According to GGA-PBEsol, the (001) surface of ScMnGe [I4/mmm] (13.4 Å film) has a density of states within about 0.2 eV of the Fermi level of 0.788 states/eV per atom, a spin polarisation near the Fermi level of -41.51 % and a largest spin moment on one atom of 1.782 μB.
According to GGA-PBEsol, the (001) face of monoclinic TeTi₂ [C2/m, monoclinic] (film 9.4 angstroms in thickness) (remark: doubtful: the average over energy may be far from the value at the Fermi level itself, and can even change the other way) has a density of states within about 0.2 eV of the Fermi level of 1.101 states/eV per atom.
According to GGA-PBEsol, the (110) surface of Ag3Br2Cl2 [P-1] (9.2 Å film) has a density of states within about 0.2 eV of the Fermi level of 0.336 states/eV per atom.
At the r²SCAN level, the (001) face of orthorhombic HfNiSc [Pnma, orthorhombic] (film 7.6 angstroms in thickness) shows a density of states within about 0.2 eV of the Fermi level of 0.914 states/eV per atom.
According to GGA-PBEsol, a (010) film of Ta2NbP (about 14 Å thick (on the ordered crystal's own axes), with Zr for the outermost Nb) has a density of states within about 0.2 eV of the Fermi level of 0.689 states/eV per atom.
According to HSE, a film with its surfaces parallel to the (001) planes of Co₂Mo (~8 Å thick ({0001} of the parent hexagonal lattice)) has a density of states within about 0.2 eV of the Fermi level of 0.452 states/eV per atom, a spin polarisation near the Fermi level of 3.70 % and a largest spin moment on one atom of 1.998 μB.
At the WC level, tetragonal AuPd₈ [I4/mmm, tetragonal] shows a density of states within about 0.2 eV of the Fermi level of 2.032 states/eV per atom.
At the r2SCAN+D3(BJ) level, orthorhombic N₄TiW₃ [Imm2, orthorhombic] shows a density of states within about 0.2 eV of the Fermi level of 0.376 states/eV per atom.
At the HSE level, the (11-20) surface of Ba2Pt6SiAs [R-3m] (13.4 Å film) shows a density of states within about 0.2 eV of the Fermi level of 0.137 states/eV per atom.
At the GGA-PBEsol level, the (010) face of orthorhombic Au₃InMg₂Y₃ [Amm2, orthorhombic] (film 13.0 angstroms in thickness) shows a density of states within about 0.2 eV of the Fermi level of 0.860 states/eV per atom.
At the SOGGA level, the (100) face of tetragonal InMg₂PtSr [I4mm, tetragonal] (film 10.9 angstroms in thickness) shows a density of states within about 0.2 eV of the Fermi level of 0.582 states/eV per atom.
At the HSE level, the (001) face of tetragonal NbNi₂ [I4/mmm, tetragonal] (film 7.8 angstroms in thickness) shows a density of states within about 0.2 eV of the Fermi level of 0.720 states/eV per atom.